Computed values

NaAlI4 (100) (I-4), 14.3 Å thin film / HSE06 hybrid DFT / ionization potential 7.2 eV
AgZnPO4 (I-4), (100) surface, 10.2 Å film / HSE06 hybrid DFT / ionization potential 8.0 eV
Sr2MgBi2 (100) (Cmc21), 7.3 Å thin film / r2SCAN meta-GGA / ionization potential 3.8 eV
Ca2CrN3 (100) (P-1), 14.1 Å thin film / HSE06 hybrid DFT / ionization potential 3.1 eV
BaZnOS (11-20) (P3m1), 4.0 Å thin film / r2SCAN meta-GGA / ionization potential 4.3 eV
LaOH (11-20) (R-3m), 10.0 Å thin film / r2SCAN meta-GGA / ionization potential 4.1 eV
BaSe2S (P-421m), (100) surface, 7.1 Å film / PBEsol+D3(BJ) / ionization potential 5.1 eV
SnHg3Se4 (I-42m), (100) surface, 12.5 Å film / DFT (PBEsol) / ionization potential 4.9 eV
BaMnWO6 (P312), (11-20) surface, 7.6 Å film / LDA+U / ionization potential 6.1 eV
Pd2Se3 (Cmcm), free-standing 2D crystal, 2L / DFT-LDA / ionization potential 4.9 eV
PoGa2Se4 (I4/m), (100) surface, 7.5 Å film / DFT-LDA / ionization potential 5.7 eV
Sb2OS2 (Cmc21), (110) surface, 14.8 Å film / vdW-DF-cx / ionization potential 5.5 eV
InGa2P2Sb (010) (Cm), 6.2 Å thin film / sX-LDA / ionization potential 5.6 eV
CuNbO3 (010) (P-1), 4.5 Å thin film / r²SCAN+D3(BJ)-ATM / ionization potential 5.6 eV
SrCu2SiS4 (100) (I-42m), 6.1 Å thin film / HSE06 hybrid DFT / ionization potential 5.7 eV
rocksalt PbPo (110), 13.9 Å thin film / r2SCAN meta-GGA / ionization potential 4.7 eV